crystal, symmetry, case, theory, result
Ge1 N4 Si2, Pm, "uniaxially strained by +3% along [100], zero transverse strain", SevenNet-0+D3(BJ) (machine-learned potential), "energy relative to the unstrained cell 10.33 meV/atom; uniaxial stress, positive in tension 9.896 GPa"
LiSc2Ga2, P4/mbm, -1.2% biaxial strain in the (100) plane, DFT-PBE, calculated band gap 0.00 eV
Ca1 O6 Sc2 Zr1, P2_1/c, -, DFT-PBEsol, density 4.188 g/cm³; mean distance to the nearest neighbour 2.056 Å; lattice constant a 8.888 Å; lattice constant b 5.141 Å; lattice constant c 5.507 Å; β of the conventional cell 91.69 °
ordered W0.5Mo0.5O3, Pm, -, rev-vdW-DF2, volume 12.7 Å³ per atom